{"compound": "Y₂ZnAs₄ (yttrium zinc arsenide)", "space_group": "P-4m2", "system": "(111) surface", "method": "PBEsol", "work function [eV]": 4.14}
{"compound": "CsIn₂Sb₂ (cesium indium antimonide)", "space_group": "Immm", "system": "(105) surface", "method": "r2SCAN+rVV10", "work function [eV]": 3.24}
{"compound": "Fe8Co3Ni", "space_group": "P-3m1", "system": "(0001) surface", "method": "r2SCAN", "work function [eV]": 4.00}
{"compound": "WTc₂H (tungsten technetium hydride)", "space_group": "Immm", "system": "(110) surface", "method": "r2SCAN+rVV10", "work function [eV]": 5.03}
{"compound": "PtB (platinum boride)", "space_group": "P-3m1", "system": "(0001) surface", "method": "r2SCAN", "work function [eV]": 4.69}
{"compound": "HfBeGa2", "space_group": "P4/mmm", "system": "(211) surface", "method": "r2SCAN", "work function [eV]": 4.16}
{"compound": "CaAg₂Si₂ (calcium silver silicide)", "space_group": "Pmma", "system": "(112) surface", "method": "r2SCAN", "work function [eV]": 4.16}
{"compound": "Sr-Pt-Al compound SrPt₂Al", "space_group": "R-3m", "system": "(0001) surface", "method": "PBEsol", "work function [eV]": 1.78}